PBEsol predicts that SrCa₂Ga₄O₉ in R32 has an E_form of -2.30 eV atom⁻¹.
PBEsol predicts that M-type LuTaO4 in C2/c (+0.5% biaxial strain in the (001) plane) has a computed minimum vertical band gap of 4.045 eV.